First-principles data

Crystal & System & Method & Remark & Monolayer thickness (from the uncoated surface's top atom to the molecules', not counting H) [Å] \\
\hline
clean copper (111) surface & ordered monolayer of the phosphonic acid C18H39O3P (R-PO(OH)2 → RPO3* + H2, R = octadecyl), packing density 5.21 molecules/nm², 2 per supercell & rev-vdW-DF2 & this kind of calculation missed its lab check; includes a rearrangement of the surface & 23.5 \\
OH-covered (0001) face of α-Al$_2$O$_3$ bearing 15.3 bridging OH groups per square nanometre & ordered monolayer of the silanetriol C12H28O3Si (O-H* + R-Si(OH)3 → O-Si(OH)2R* + H2O, R = dodecyl), packing density 3.41 molecules/nm², 2 per supercell & rev-vdW-DF2 & this kind of calculation missed its lab check; the silanes aren't cross-linked & 11.5 \\
clean molybdenum (110) surface & ordered monolayer of the phosphonic acid C10H6F17O3P (R-PO(OH)2 → RPO3* + H2, R = 1H,1H,2H,2H-perfluorodecyl), packing density 2.38 molecules/nm², 1 per supercell & rev-vdW-DF2 & this kind of calculation missed its lab check & 12.0 \\
clean tungsten (110) surface & ordered monolayer of the alkyne C14H26 (R-C≡CH → RCC* + ½ H2, R = dodecyl), packing density 4.72 molecules/nm², 1 per supercell & rev-vdW-DF2 & this kind of calculation missed its lab check & 14.4 \\
(101) face of α-cristobalite (SiO$_2$) bearing 4.9 single silanol groups per square nanometre & ordered monolayer of the aminosilane C10H12F5NSi (O-H* + R-SiMe2(NMe2) → O-SiMe2R* + HNMe2, R = pentafluorophenyl), packing density 2.45 molecules/nm², 2 per supercell & rev-vdW-DF2 & this kind of calculation missed its lab check & 6.2 \\
unmodified TiN (100) surface & ordered monolayer of the carboxylic acid C13H26O2 (R-COOH → RCOO* + ½ H2, R = dodecyl), packing density 3.74 molecules/nm², 1 per supercell & rev-vdW-DF2 & this kind of calculation missed its lab check & 12.9 \\
unmodified Cu$_2$O (111) surface & ordered monolayer of the thiol C6H5F9S (R-SH → RS* + H*, R = 1H,1H,2H,2H-perfluorohexyl, H* on a surface anion), packing density 3.23 molecules/nm², 1 per supercell & rev-vdW-DF2 & this kind of calculation missed its lab check; a non-stoichiometric surface may be more stable; includes a rearrangement of the surface & 8.1 \\
bare Ru(0001) & ordered monolayer of the thiol C4H10S (R-SH → RS* + ½ H2, R = butyl), 3.97 molecules per nm², 1 per cell & rev-vdW-DF2 & this kind of calculation missed its lab check & 5.5 \\